DFT results

When a neutral Si vacancy (site 4 of 5) in Nb5Mo5Si6 in P1 (32-atom supercell) is calculated with r2SCAN, the mean outward NN displacement Δr around the defect is -0.020 Å and the largest host-atom relaxation distance is 0.163 Å.